| compound | symmetry | system | method | remark | result |
|---|---|---|---|---|---|
| CuGaTeS | I2_12_12_1 | (110) slab, top layer CuGaTe2, then CuGaS2, from the bulk band edges | DFT-HSE06 | - | electron affinity 4.1 eV |
| NaBS2 | R-3c | S vacancy, site 18e at 0.24 0 0.25 | r²SCAN with HSE06 band edges | further charges may be stable | emission width at 300 K (hole capture at charge 0) 0.65 eV |
| Ca3Mo2O7 | Cc | (110) slab, top layer O (out of CaO), then Ca (out of CaO) and MoO3 and, on the other side, top layer O (out of CaO), then Ca (out of CaO) and MoO2 | r²SCAN+U | - | mean surface energy 1.26 J/m²; filled surface states above valence top 0.14 eV; mean tensile surface stress averaged over directions 0.6 N/m |
| Hf3O3N2 | Cm | Cl on O's site, site 2a at 0.91 0 0.82 | r²SCAN with HSE06 band edges | - | emission width at 300 K (hole capture at charge 0) 0.60 eV |